DFT results

Cu2B2SeS3 [C2], at 300 K / r2SCAN / lattice thermal conductivity (a) 9.7 W/(m K) / lattice thermal conductivity (b) 7.8 W/(m K) / lattice thermal conductivity (c) 9.6 W/(m K)
Cs2HgO2 [No. 139] / r²SCAN+rVV10 / isochoric specific heat at 298 K 0.228 J/(g K)
chalcopyrite zinc silicon diphosphide / r2SCAN / highest polar longitudinal frequency 511 cm-1
GeSi3O8 [P3221], at 600 K / r2SCAN / frequency below which heat is carried (50%) 56 cm-1 / frequency below which heat is carried (90%) 190 cm-1
gamma-tellurium(IV) oxide / r2SCAN / largest longitudinal e 0.15 C/m² / largest longitudinal d 1.9 pC/N / largest shear d 12.6 pC/N / size of hydrostatic d 0.0 pC/N / largest longitudinal g 14.6 mV m/N / largest thickness coupling k2 0.3 %
Mg2SiSe4 [No. 121] / r²SCAN+rVV10 and r²SCAN / elastic constant (C11) 51.4 GPa / elastic constant (C12) 20.4 GPa / elastic constant (C13) 30.1 GPa / elastic constant (C33) 38.0 GPa / elastic constant (C44) 21.9 GPa / elastic constant (C66) 13.3 GPa
K3Mo2Br9 [P63/m] / r²SCAN+U+rVV10 / highest phonon frequency 258 cm-1 / highest longitudinal phonon frequency at gamma 256 cm-1
Ca10V3O12(PO4)3F2 [No. 174] / r2SCAN / highest polar longitudinal frequency 1093 cm-1